Calculated properties

- CoH(PF3)3 adsorbed on CoSi(100) exposing both Co and Si atoms: rev-vdW-DF2 Bader charge on the adsorbate (net) -0.54 e, work function change upon adsorption at one adsorbate per 1.56 nm² 0.56 eV, highest harmonic wavenumber of the adsorbate 1324 cm^-1
- ZnEt2 adsorbed on bare Ta(110), coverage 0.81 per nm², intact: r²SCAN+rVV10 (remark: at best metastable, as a reacted form is lower in r2SCAN+rVV10) Bader charge on the adsorbate (net, positive for electron loss) -0.62 e, ΔWF on adsorption -0.38 eV
- Cl2 on 2×1-reconstructed Si0.5Ge0.5(100) with both atoms of each dimer capped by one Cl, molecular adsorbate, areal density 0.82 nm⁻²: r²SCAN+rVV10 (remark: one random arrangement of the alloy; at best metastable, as a reacted form is lower in r2SCAN+rVV10) Bader charge on the adsorbate (net, positive for electron loss) -0.03 e, E_vac(after adsorption) − E_vac(before adsorption) 0.10 eV
- SiMe3Cl adsorbed on bare C54-TiSi2(001), coverage 0.64 per nm², intact: r²SCAN+rVV10 (remark: the thin slab distorts; the surface is metastable, as it has a lower form; at best metastable, as a reacted form is lower in r2SCAN+rVV10) Bader charge on the adsorbate (net, positive for electron loss) -0.06 e, ΔWF on adsorption -0.72 eV
- CH2N(CH)CHC adsorbed on Ni-terminated δ-Ni2Si(100) (axes b < a < c): rev-vdW-DF2 Bader charge on the adsorbate (net) -1.30 e, work function change upon adsorption at one adsorbate per 1.05 nm² -0.39 eV, highest harmonic wavenumber of the adsorbate 3054 cm^-1
- C2H5 adsorbed on Al/Ir-terminated IrAl(110): rev-vdW-DF2 Bader charge on the adsorbate (net) -0.17 e, work function change upon adsorption at one adsorbate per 1.02 nm² -0.23 eV, highest harmonic wavenumber of the adsorbate 2984 cm^-1
- CHOH on Cl-precovered Mo(110) (8.9 Cl/nm²), simulation cell of 1.12 nm² in the surface plane: rev-vdW-DF2 Bader charge on the adsorbate (net) -0.64 e, adsorption-induced work function shift Δφ -0.04 eV, highest harmonic wavenumber of the adsorbate 3525 cm^-1
- C2H4 adsorbed on CH-precovered Ru(0001) with 9.8 CH per nm², simulation cell of 1.02 nm² in the surface plane: rev-vdW-DF2 Bader charge on the adsorbate (net) -0.22 e, adsorption-induced work function shift Δφ -0.31 eV, highest harmonic wavenumber of the adsorbate 3071 cm^-1